compound  symmetry  system  method  remark  result
Nb2GaCrO8  C2/m, monoclinic  -  r2SCAN  -  max. Γ phonon freq. (computed cell) 905.6 cm^-1; largest local spin magnetic moment μ_spin 2.533 μB
ZnHgS2  Pmn2_1, orthorhombic  -  HSE06  without LO-TO splitting  highest phonon wavenumber at q = 0 (without LO–TO splitting) 318 cm^-1
Al6AsP3Sb2  P1, triclinic  -  PBEsol  -  directionally averaged hole effective mass (harmonic mean) 0.396 m0; G_H 38.01 GPa; VRH Young's modulus 96.84 GPa; VRH Poisson's ratio 0.274; Vickers hardness (empirical model) 5.740 GPa
K4H4TeSSe2  Cm, monoclinic  -  HSE06  -  heat of formation -0.74 eV per atom
PdCsBr3  C2/m, monoclinic  +1.5% isotropic strain within the (100) plane  r²SCAN+D3(BJ)-ATM  -  static dielectric constant 5.9
CuInSn  R-3m  -  PET-OMat-S (machine-learned potential)  without LO-TO splitting  highest phonon wavenumber at q = 0 (without LO–TO splitting) 143 cm^-1
TaTi2Mg  Cmmm, orthorhombic  with the lattice vectors of MgSc2Ta  r2SCAN  -  avg. NN distance r_NN 2.917 Å; mean bond length between the Ti site and its 12 nearest neighbours 3.159 Å
CsRb4H5  R-3m, rhombohedral  -  optB88-vdW  -  cell volume per atom 25.8 Å3/atom